aqueous species Co(NH3)5(OH)²⁺, octahedral, S = 0 by B3LYP-D4/C-PCM with no outer waters => shortest bond length from Co to ammonia 1.972 Å, longest bond length from Co to ammonia 1.989 Å, bond length from Co to hydroxide 1.901 Å
aqueous species Co(NH3)4(H2O)2²⁺, oct., spin mult. 4 by B3LYP-D4/C-PCM with no outer waters => shortest bond length from Co to ammonia 2.159 Å, longest bond length from Co to ammonia 2.166 Å, shortest bond length from Co to water 2.212 Å, longest bond length from Co to water 2.223 Å